Computed values

DFT (r2SCAN) run on complex of one oxygen vacancy and 2 hydrogen atoms near the interface of SiO2 on the polar surfaces of GaN, a-SiO2/GaN(0001) Ga-face, interface 1, 2.5 Å into the a-SiO2 (remark: one site in one model; not checked against measurements) finished: binding energy (positive if bound) relative to 2 separate atoms of interstitial H 3.9 Å into the amorphous SiO2 (Fermi level at the CBM of GaN) = 0.76 eV